{"compound": "silyl-transfer reaction SiF4 + Si2H6 → SiH3SiF3 + SiH3F in the gas phase", "method": "CCSD(T)//ωB97X-D3(BJ)", "remark": "not checked against measurements", "ΔrH(298 K) [kJ/mol]": 33.2}
{"compound": "the gas-phase reaction SiBrCl3 → SiCl3 + Br", "method": "PBE0-D3(BJ)", "ΔrH(298 K) [kJ/mol]": 371.3, "reaction entropy at 298 K and 1 bar [J/(mol K)]": 140}